We ran PBEsol ΔSCF on r2SCAN+rVV10 geometries on a surface O atom (bonded to Si, and to Hf of the adsorbate; 0.3 Å below the adsorbate-free surface's top heavy atom) beside the adsorbed product of the step Hf-O-H* + SiH3(NiPr2) → Hf-O-SiH3* + HNiPr2 (earlier: HfCl4 binds at O-H and loses Cl as HCl, then H2O replaces the grafted group's Cl with OH, releasing HCl (three times)) on α-cristobalite SiO2(101) surface with 4.9 single silanol groups per nm² (coverage 0.61 per nm²) (remark: its lab check passed, but had no case like this; the product may have lower forms) and found that its O 1s binding energy (referenced to the vacuum level of the adsorbate-free surface, calibrated to one measured line) is 537.20 eV and its O 1s core-level shift with respect to the substrate line is -0.74 eV. We ran r2SCAN ΔSCF on r2SCAN+rVV10 geometries on a surface O atom (bonded to H and 2 Hf; 0.3 Å below the adsorbate-free surface's top heavy atom) beside the adsorbed product of the step O-H* + SiMe3(NMe2) → O-SiMe3* + HNMe2 on hydroxylated monoclinic HfO2(-111), with 2.3 terminal OH and 2.3 bridging OH per nm² (coverage 0.76 per nm²) (remark: its lab check passed, but had no case like this; the product may have lower forms) and found that its O 1s binding energy (referenced to the vacuum level of the adsorbate-free surface, calibrated to one measured line) is 536.28 eV, its O 1s core-level shift with respect to the substrate line is 1.08 eV, its O 1s core-level shift excluding final-state screening, relative to the same line of the substrate is 0.15 eV and its relaxation contribution to the O 1s chemical shift with respect to the substrate peak is 0.93 eV. When a surface O atom (bonded to 2 H and Al; donating an H bond to Cl; 0.2 Å below the adsorbate-free surface's top heavy atom) beside reacted SiMe3Cl (split into C3H9Si (on O) and Cl (with no bond to the surface)) on am-Al2O3 with a surface OH concentration of 7.2 per nm² (coverage 0.90 per nm²) is calculated with HSE06 ΔSCF on r2SCAN+rVV10 geometries (remark: its lab check passed, but had no case like this; one small patch, and a learned potential made the glass; the surface is metastable, as it has a lower form; other products may be lower), the O 1s binding energy (referenced to the vacuum level of the adsorbate-free surface, calibrated to one measured line) is 539.39 eV and the O 1s core-level shift with respect to the substrate line is 3.39 eV.